Computed values

- InHf2N in P63/mmc, native N interstitial: r2SCAN Eb of one added N atom 0.52 eV, relaxation volume of one N interstitial 11.9 Å³, N-induced change in net cell magnetic moment (one atom added) 0.00 μ_B
- FePuSi2 in P21/m, interstitial N atom: r2SCAN Eb of one added N atom 0.67 eV, relaxation volume of one N interstitial 7.9 Å³, N-induced change in net cell magnetic moment (one atom added) 0.00 μ_B
- Pd2Te in Pnma, interstitial N atom: r2SCAN Eb of one added N atom -2.66 eV, relaxation volume of one N interstitial 12.5 Å³, N-induced change in net cell magnetic moment (one atom added) 0.00 μ_B
- Ti4GeSi7 in I212121, interstitial N atom: r2SCAN Eb of one added N atom -0.38 eV, relaxation volume of one N interstitial 8.0 Å³, N-induced change in net cell magnetic moment (one atom added) 0.00 μ_B
- TmPdGa2 in Cmcm, interstitial N: r2SCAN (remark: 4f moments left out) Eb of one added N atom 0.00 eV, relaxation volume of one N interstitial 12.1 Å³, N-induced change in net cell magnetic moment (one atom added) 0.00 μ_B
- Ga2NiLa in Cmmm, interstitial N atom: r2SCAN Eb of one added N atom 1.08 eV, relaxation volume of one N interstitial 3.4 Å³, N-induced change in net cell magnetic moment (one atom added) 0.00 μ_B
- Cd3Se2S in Cc, interstitial N atom: r²SCAN+rVV10 Eb of one added N atom -3.35 eV, relaxation volume of one N interstitial 12.4 Å³, N-induced change in net cell magnetic moment (one atom added) 1 μ_B
- Fe7Mn in I4/mmm, interstitial N atom: r2SCAN Eb of one added N atom 0.73 eV, relaxation volume of one N interstitial 2.6 Å³, N-induced change in net cell magnetic moment (one atom added) -1.9 μ_B
- Fe2P-type dipalladium silicide, interstitial N atom: r2SCAN (remark: with the framework broken) Eb of one added N atom -1.73 eV
- CuNbZr in P4/nmm, interstitial N atom: r2SCAN Eb of one added N atom 2.93 eV, relaxation volume of one N interstitial 8.0 Å³, N-induced change in net cell magnetic moment (one atom added) 0.00 μ_B
- Pt3Sn2Sb4 in Pm, interstitial N: r2SCAN Eb of one added N atom -2.65 eV, relaxation volume of one N interstitial 11.0 Å³, N-induced change in net cell magnetic moment (one atom added) 0.00 μ_B
- Ru2Ge3 in P-4c2, interstitial N: r2SCAN Eb of one added N atom -3.05 eV